| crystal | system | functional | remark | net growth per cycle (GPC) of Ru at 200 °C [atoms/nm²] | net growth per cycle (GPC) of Ru at 300 °C [atoms/nm²] |
|---|---|---|---|---|---|
| thermal ALD of Ru on Ru(10-15) from Ru(EtCp)(dmpd), then H2O | doses: 10 Pa for 2 s then 100 Pa for 10 s, with 5 s purges, dmpd: 2,4-dimethylpentadienyl | a mean-field microkinetic model on RPBE//rev-vdW-DF2 (worse than guessing on published processes) | this model missed its lab check; every site acts as a step edge in the model; the precursor already loosens a ligand as it lands; the model has no sink for the precursor's carbon, so any that stays limits growth; no growth of Ru; that may be false, as this functional puts deposition too far uphill | 0.00 | 0.083 |